Simulation summary

Within r²SCAN, the B_{i} defect in TaN (No. 189) (most stable, B replaces an N atom and kicks it out, 1 N around B, host N displaced off lattice sites) is found to have a Bader charge of B of -0.65 e and a Bader volume of B of 8.8 Å³.
The band of the O-H stretch of hydrogen-bonded OH bonded to two Hf (the higher in wavenumber of 2 such; one mode per cell) at the reacting site after the step O-H* + O-HfCl3* → (O)2HfCl2* + HCl (earlier: HfCl4 binds at O-H and loses Cl as HCl) on amorphous HfO2 surface model (OH coverage = 6.7 nm⁻²) (simulation cell of 1.2 nm²) was studied in GGA-PBEsol (remark: one small patch, and a learned potential made the glass; the product may have lower forms), where its mean length of the stretching bonds equals 0.987 Å.
the reaction Hf(CpH)(NH2)* → Hf(CpH)* + NH2* on Hf/N-terminated HfN(100) was studied in r²SCAN+rVV10//rev-vdW-DF2 (remark: this method puts whole depositions too far uphill), where its reaction energy (each species adsorbed separately) equals 1.09 eV.
Within PBEsol + Kubo-Greenwood, zirconium atoms randomly occupying titanium lattice sites in TiSi2 (No. 70) (mean over directions with stationary atoms, defect-to-lattice-site ratio 24.8:100, or 74% of the titanium positions) (remark: the extrapolation to zero broadening is over 20% unsure; unreliable and perhaps mostly an artifact, as the method gives even the perfect crystal a sizable resistivity) is found to have a residual resistivity of 3.9 μΩ cm and a residual resistivity per defect concentration of 0.16 μΩ cm per % of sites.
Ti(OiPr)4 adsorbed on chlorinated rutile TiO2(110), with 2.6 terminal Cl and 2.6 bridging Cl per nm² (adsorbed as the whole molecule, 0.44 per square nanometre) was studied in r²SCAN+rVV10 (remark: partly dissociated, with a bond stretched by over 18%; a bond of the surface opens), where its deformation energy of the surface equals 1.80 eV, its deformation energy of the adsorbate equals 2.08 eV, its interaction energy of the deformed adsorbate and surface equals -5.61 eV and its nonlocal dispersion term of the adsorption energy equals -1.06 eV.
Within HSE06-D3(BJ)//r²SCAN+rVV10, the reaction In-O-H* + GaMe3 → In-O-GaMe2* + CH4 (next cycle's ligand exchange; following O-H* + InMe3 → O-InMe2* + CH4 and then O-InMe2* + H2O → O-InMe(OH)* + CH4 and then O-InMe(OH)* + H2O → O-In(OH)2* + CH4; the grafted In is bonded to one O and one OH of the surface) on (101) face of α-cristobalite (SiO2) bearing 4.9 single silanols (≡Si–OH) per square nanometre (simulation cell of area 1.63 nm²) (remark: not checked against measurements; the starting surface has a lower form) is found to have an adsorption energy before reaction (negative if bound) of -0.97 eV, a reaction energy (from the separated reactants to the separated products) of -1.21 eV, a reaction energy (from the separated reactants to the separated products, at the best site found) of -1.39 eV, a reaction energy (from the separated reactants to the adsorbed products, before desorption) of -1.39 eV and a desorption energy of the gaseous product of 0.18 eV.
the reaction Al(C2H5)3I* + ZrI3* → Al(C2H5)2I* + Zr(C2H5)I3* on Al-terminated D023-ZrAl3(110) was studied in harmonic transition-state theory on rev-vdW-DF2 (remark: this method missed its lab check on barriers; a reactant or product has no intact minimum), where its log10 of the forward rate constant in s⁻¹ (200 °C, per site at unit coverages) equals 5.5, its log10 of the forward rate constant in s⁻¹ (300 °C, per site at unit coverages) equals 6.5 and its log10 of the forward rate constant in s⁻¹ (400 °C, per site at unit coverages) equals 7.2.
Within LC-ωPBE-D3(BJ)/SMD//B3LYP-D4, the aqueous cleavage of the Si-O bond of Si(OH)2F-OSi(OH)3 (a cluster model of SiO2) by acid hydrolysis with H3O⁺ (2 further explicit waters, etchant at 1 mol/L, associative path) (remark: this method missed its lab check; the change with temperature is unreliable; probably too high, as the hydronium must stay beside the bond) is found to have a log10 of the Eyring rate per bond in s⁻¹ (80 °C, 1 mol/L of etchant) of -1.1 and a log10 of the Eyring rate per bond in s⁻¹ (160 °C, 1 mol/L of etchant) of -0.5.
Within ωB97M-V/SMD//B3LYP-D4, the aqueous cleavage of the Hf-O bond of Hf(OH)3-OSi(OH)3 (a cluster model of a silicate of Hf) by HF2⁻ (3 further explicit waters, etchant at 1 mol/L, a path on which the metal first binds the new group) (remark: this method missed its lab check; includes the metal's uptake of water; the metal may hold too few waters; forms with a further bridge, which can be much lower, were left out) is found to have an electronic energy of the second transition state relative to the separated reactants (Hf-F forms) of -168.2 kJ/mol.
Within r²SCAN with semicore states, an O atom (bonded to 3 In and 1 Ga at 1.85 to 2.64 Å) in amorphous In-Ga mixed oxide with a molar In-to-Ga ratio of 3:1 (no defects, quench #6) (remark: such values missed their lab check; a learned potential made the glass) is found to have a quadrupole coupling C_Q of ¹⁷O of 2.99 MHz.
Within r²SCAN+rVV10, the etch step (*Ge)2Ge(OH)2 + H2O(g) + NH3(g) → (*Ge)Ge(OH)3 + *GeH + NH3(g) (H2O breaking the Ge-Ge back bond, with NH3 as the proton's relay; once the site has reacted with 1 H2O) on hydrogen-passivated Ge(100)-2×1 surface with one hydrogen atom on each dimer atom (in-plane cell area of 1.28 nm²) (remark: this method missed its lab check on barriers; a barrierless path may exist; a higher saddle may lie on the way; the saddle covers only a later part of the step; the saddle covers only part of the step) is found to have a reverse barrier (from the adsorbed products) of 0.86 eV.
The Ta_{Al} defect in AlN (charge 0, spin 1, about C3v symmetry, nucleus: Al with 4 N at 1.87 to 1.91 Å, 3.31 Å from the atom with the most spin, mean of 3 alike) was studied in PBEsol on HSE06 geometries (remark: the isotropic part lacks core polarization), where its isotropic ²⁷Al hyperfine coupling a equals 8.86 MHz and its axial ²⁷Al hyperfine coupling b (A∥ = a + 2b) equals 0.60 MHz.